DFT results

CH3C(CH2)CH2 on Ru(10-11) / RPBE//rev-vdW-DF2 (remark: the same calculation in rev-vdW-DF2 missed its lab check) / formation energy (against CH4(g) and H2(g)) 3.47 eV